## Al4Se3STe2 [C2]
r²SCAN+SOC results
formation energy: -0.70 eV/atom

## KZn2AlS4 [I-42m]
r²SCAN+D3(BJ)+SOC results
formation energy: -1.15 eV/atom

## NbTi2CN2 [Amm2]
SevenNet-0 (machine-learned potential) results
formation energy: -0.99 eV/atom

## LiAgAsCl6 [C2]
optB88-vdW results
formation energy: -1.01 eV/atom

## Sr2ZnTe2F2 [P-4m2]
r²SCAN+D3(BJ) results
remark: doubtful: it includes the strain energy of another functional's geometry
formation energy: -2.56 eV/atom

## TiTaNbC3 [P4mm]
SOGGA results
formation energy: -0.76 eV/atom

## VIrNi [P6_3/mmc]
RPA@r²SCAN results
formation energy: -0.34 eV/atom

## KLiPtF6 [P312]
r2SCAN results
formation energy: -2.35 eV/atom

## MgBeZn2S4 [P3m1]
TM results
remark: doubtful: the cell isn't fully relaxed
formation energy: -0.97 eV/atom

## Mg2TeS [Pm]
PBEsol+D3 results
remark: doubtful: it includes the strain energy of another functional's geometry
formation energy: -1.12 eV/atom

## Mn2RuC6As6 [P-31m]
PBEsol results
formation energy: 1.39 eV/atom

## SrBi2O4 [R-3m]
r²SCAN+rVV10 results
formation energy: -1.83 eV/atom

## HfGeP [P4/nmm]
r2SCAN results
formation energy: -0.77 eV/atom

## NbTiGe [P-62m]
PBEsol results
formation energy: -0.62 eV/atom

## As4O2SeS3 [P1]
r²SCAN+D4 results
remark: doubtful: it includes the strain energy of another functional's geometry
formation energy: -0.52 eV/atom

## GaAl2As2Sb [Imm2]
r2SCAN results
formation energy: -0.45 eV/atom